Crystal  Symmetry  Case  Theory  Reaction energy for hydrolysis to AsH3 [eV per H₂O]
tetragonal In14LaAs  P4/mmm, tetragonal  anion: As  r2SCAN+rVV10  -0.78